Computed values

- orthorhombic GeO2 (germania) (space group Pbcn): an optimally tuned hybrid (PBE-based, with a spin-orbit correction) calculated excess of the least direct gap over the band gap, by the optimally tuned hybrid 0.00 eV
- orthorhombic NiTeO3 (nickel tellurite) (space group Pnma): r²SCAN+U net moment 0.00 μB/atom
- rhombohedral SnSb2Te4 (space group R-3m): r²SCAN+rVV10 shear modulus 23 GPa, Young's modulus 55 GPa
- monoclinic indium vanadate (space group C2/m): r2SCAN net moment 0.00 μB/atom
- GeSi3C4 (space group Pmn21): DD-RSH-CAM with spin-orbit coupling calculated excess of the least direct gap over the band gap by DD-RSH-CAM 0.27 eV
- SrBi2O6 (space group P-31m): r²SCAN+rVV10 shear modulus 39 GPa, Young's modulus 101 GPa
- monoclinic Na2PbNiO4 (sodium lead nickel oxide) (space group P2/m): Boltzmann equation in r²SCAN+U share of the lattice thermal conductivity that is tunnelling between modes at 300 K by the Boltzmann equation in r2SCAN+U 4.68 %, mean width of the phonons, as a share of their frequency, in r2SCAN+U at 300 K 2.6 %
- HoScNi (space group Pnma), (210) surface, no spin: r2SCAN work function 3.38 eV